Simulation summary

With r2SCAN, we obtain for V2OsSi [P4_2/mmc] a formation energy of -0.5 eV atom⁻¹.

Calculations on K2PtSe2 [Immm] with PBE yield a formation energy of -0.9 eV atom⁻¹.

With r²SCAN+rVV10, we obtain for Ca3Ti2Ir2O12 [P1] a formation energy of -2.5 eV atom⁻¹.

With r2SCAN, we obtain for Cs3IO4 [I-43m] a formation energy of -1.0 eV atom⁻¹.

With HSEsol, we obtain for RbTlS [P6_3/mmc] a formation energy of -0.6 eV atom⁻¹.

With PBEsol, we obtain for Na2LiSn [F-43m] a formation energy of -0.2 eV atom⁻¹.

With r2SCAN, we obtain for CaFe2PtO6 [R3] a formation energy of -1.7 eV atom⁻¹.

Calculations on ZrMnSb [F-43m] with r2SCAN yield a formation energy of -0.3 eV atom⁻¹.

Calculations on LiNi3O4 [Immm] with r²SCAN+U yield a formation energy of -1.4 eV atom⁻¹.

Calculations on Cs2PtAs2 [Cmcm] with HSEsol yield a formation energy of -0.6 eV atom⁻¹.

With r2SCAN, we obtain for NaLaSe2 [I4_1/amd] a formation energy of -2.0 eV atom⁻¹.

Calculations on AgNbSe2 [P6_3/mmc] with r²SCAN+D4 yield a formation energy of -0.7 eV atom⁻¹.